Calculated properties

ordered KTa0.5Nb0.5O3 in P4/mmm, at 8 GPa | WC (remark: doubtful) | hole mass (harmonic mean over directions) 1.433 m_e
ordered In0.2Ga0.8N in I-4 | PBE | hole mass (harmonic mean over directions) 0.299 m_e
ordered In0.5Sc0.5N in P3m1, +1% biaxial strain in the (0001) plane | PBE (remark: doubtful) | hole mass (harmonic mean over directions) 1.372 m_e
ordered In0.5Ga0.5S0.125Se0.875 in P3m1, +1.5% biaxial strain in the (0001) plane | r2SCAN+D3(BJ) | hole mass (harmonic mean over directions) 0.346 m_e | energy relative to the unstrained cell 3.552 meV/atom | mean in-plane stress, positive in tension 1.448 GPa
magnesium hafnate in C2/m | PBE | hole mass (harmonic mean over directions) 3.024 m_e | shear modulus (Hill average) 38.56 GPa | Young's modulus (Hill average) 102.1 GPa | Poisson's ratio (Hill average) 0.323 | longitudinal speed of sound in a polycrystal 4.816 km/s
SbNbC2, two-dimensional structure, +2.4% uniaxial strain in its plane, at right angles to a shortest lattice vector, other dimensions held | PBE+SOC | hole mass (harmonic mean over directions) 0.700 m_e
Mg2CdWO6 in Imm2 | LDA+U (remark: doubtful) | hole mass (harmonic mean over directions) 1.200 m_e
SnTi3Se8 in P-4 | BLYP (remark: doubtful: it relaxed to a cell whose proportions differ from the given one's by over 8%) | hole mass (harmonic mean over directions) 3.784 m_e
HfSn3O8 in C222, -2.25% biaxial strain in the (001) plane, other dimensions held | mBJ (remark: doubtful) | hole mass (harmonic mean over directions) 2.969 m_e
Ge2CO6 in C222 | PBEsol (remark: doubtful) | hole mass (harmonic mean over directions) 3.385 m_e
Br2Cl3F3 in Cm | r2SCAN+D4 (remark: doubtful) | hole mass (harmonic mean over directions) 3.602 m_e
AgNbS3 in R3c | PBEsol (remark: doubtful: the gap is so narrow that the bands may be inverted) | hole mass (harmonic mean over directions) 0.788 m_e
PbAl2HfO6 in P4/mmm, at 2 GPa | RPBE (remark: doubtful) | hole mass (harmonic mean over directions) 2.326 m_e
CdInGaSe4 in I-4, -4.5% biaxial strain in the (110) plane, other dimensions held | PBE | hole mass (harmonic mean over directions) 0.226 m_e | energy relative to the unstrained cell 29.84 meV/atom | mean in-plane stress, positive in tension -4.046 GPa
CdZnTe2 in P3m1 | SCAN | hole mass (harmonic mean over directions) 0.226 m_e
ordered Ga0.75Al0.25As in P3m1, at 2 GPa | PBE | hole mass (harmonic mean over directions) 0.117 m_e